Simulation summary

1. otherwise H-terminated Si(111), reaction SnCl4(g) → SnCl3* + Cl* (dissociative adsorption) at two neighbouring top atoms (bare Si and bare Si), 1.15 nm² supercell: rev-vdW-DF2//r2SCAN+rVV10 (remark: not checked against measurements) ΔE_rxn from the separated reactants to the product -3.39 eV
2. non-crystalline SiO₂ with 4.1 surface OH groups per square nanometer, reaction O-H* + AlMe2(OiPr) → O-AlMe2* + iPrOH (AlMe2(OiPr) = isopropoxodimethylaluminium), surface cell area 1.45 nm²: optB88-vdW//r2SCAN+rVV10 (remark: not checked against measurements; one patch of a glass that a learned potential made; the slab has a lower form) reaction energy from the separated reactants to the adsorbed products -2.00 eV, ΔE, separated reactants → separated products -1.08 eV, desorption energy of the gaseous by-product 0.93 eV
3. Si₃N₄ with an amorphous structure, reaction Si-N + HCl → Si-Cl + H-N of one molecule with one Si-N bond, representative scissile bond of 1.68 Å, attacked Si center 4-fold coordinated by N, departing N 3-fold by Si, angled 126° and 137° from that bond: r2SCAN+rVV10 (remark: this method missed its lab check on reaction energies; a learned potential made the glass; other bonds change too; the molecule splits at another bond first; the attacked bond doesn't fully break) energy of the product minus that of the free molecule plus the empty glass 3.54 eV
4. clean molybdenum (110) surface, reaction HBpin → B(pin)* + H* (HBpin = pinacolborane), surface cell area 1.12 nm²: optB88-vdW//r2SCAN+rVV10 (remark: not checked against measurements) reaction energy from the separated reactants to the adsorbed products -1.98 eV
5. the reaction Si2H6* → 2 SiH3* on Rh(111) precovered with 4.0 Cl per nm², 1.01 nm² cell: optB88-vdW//rev-vdW-DF2 (remark: not checked against measurements; it may split as it lands; an adsorbed state may be short-lived) surface reaction energy ΔE, each adsorbate in its own cell -2.85 eV
6. dissociation of adsorbed cyclo[CCHCHCH(O)CHCH] into cyclo[CCCHCH(O)CHCH]* and H* on Ru(101̄5): optB88-vdW//rev-vdW-DF2 (remark: not checked against measurements) surface reaction energy ΔE, each adsorbate in its own cell 0.01 eV
7. reaction CH₃CCHCCH₂(a) → CH₂CCHCCH₂(a) + H(a) on PtSi(011), Si termination, b < a < c axis convention: r2SCAN+rVV10//rev-vdW-DF2 (remark: not checked against measurements) surface reaction energy ΔE, each adsorbate in its own cell 0.53 eV
8. clean TiN (100) facet, reaction SiMe3(NHSiMe3) → SiMe3* + NHSiMe3* (SiMe3(NHSiMe3) = hexamethyldisilazane), surface cell area 1.16 nm²: r2SCAN+rVV10 (remark: not checked against measurements) reaction energy from the separated reactants to the adsorbed products -0.81 eV
9. SiI₂N(C(CH₃)(NCH₃))(CH₃)* → Me-amd* + SiI₂* on the Si-terminated CoSi₂(111) surface, Me-amd: N,N'-dimethylacetamidinate: r2SCAN+rVV10//rev-vdW-DF2 (remark: not checked against measurements) surface reaction energy ΔE, each adsorbate in its own cell 0.06 eV
10. CH₂N(CH₂)CHC(ads) → CH₂N(CH)CHC(ads) + H(ads) on Ni-terminated δ-Ni₂Si(100) (axes b < a < c): optB88-vdW//rev-vdW-DF2 (remark: not checked against measurements) surface reaction energy ΔE, each adsorbate in its own cell 0.63 eV
11. reaction Hf(HN(CH3)2)(N(CH3)2)N* → Hf(N(CH3)2)N* + HN(CH3)2* on Hf/N-terminated HfN(100): rev-vdW-DF2 (remark: this method puts whole depositions too far uphill; the program warned about an electronic state) surface reaction energy ΔE, each adsorbate in its own cell 0.25 eV
12. the reaction Zn(C2H5)(acac)* → Zn(C2H5)* + acac* on Ir(111), acac: acetylacetonate: r2SCAN+rVV10//rev-vdW-DF2 (remark: this method puts whole depositions too far uphill) surface reaction energy ΔE, each adsorbate in its own cell 0.41 eV
13. elementary step SiH₃* → SiH₂* + H* at the Co/Si-terminated (100) surface of CoSi: r2SCAN+rVV10//rev-vdW-DF2 (remark: not checked against measurements; the slab's lower magnetic state isn't used) surface reaction energy ΔE, each adsorbate in its own cell -0.02 eV
14. non-crystalline TiO₂ with 4.1 surface OH groups per square nanometer, reaction O-H* + MoO2(acac)2 → O-MoO(OH)(acac)2* (MoO2(acac)2 = bis(acetylacetonato)dioxomolybdenum), surface cell area 1.46 nm²: HSE06-D3(BJ)//r2SCAN+rVV10 (remark: not checked against measurements; one patch of a glass that a learned potential made) reaction energy from the separated reactants to the adsorbed products -1.24 eV
15. the reaction Al(Me-amd)(CH3)* → Al(CH3)* + Me-amd* on Cu(111), Me-amd: N,N'-dimethylacetamidinate: rev-vdW-DF2 (remark: this method puts whole depositions too far uphill) surface reaction energy ΔE, each adsorbate in its own cell 0.94 eV
16. the reaction CH2NH2* → CH2* + NH2* on Si/Ti-terminated C54-TiSi2(131) (axes a < b < c): optB88-vdW//rev-vdW-DF2 (remark: not checked against measurements) surface reaction energy ΔE, each adsorbate in its own cell -0.75 eV